We ran HSE on trigonal platinum indium sulfide (Pt₂InS₃) (P3̄m1) and found that its formation energy is -0.52 eV/atom.

We ran r²SCAN on Li5AlTe4 (P21/m) and found that its formation energy is -1.04 eV/atom.

When monoclinic sodium copper niobium sulfide (NaCuNb₂S₄) (P2₁/m) is calculated with r²SCAN, the formation energy is -1.18 eV/atom.

We ran r2SCAN+rVV10 on rhombohedral Ca₃C₁₆Cl₂ (R3̄m) and found that its formation energy is -0.44 eV/atom.